Computed values

At the r²SCAN+U level, BiCr2TiO8 (Cmmm) shows a reflectivity at 450 nm of 22 %, a reflectivity at 550 nm of 21 %, a reflectivity at 633 nm of 23 % and a reflectivity at 650 nm of 23 %.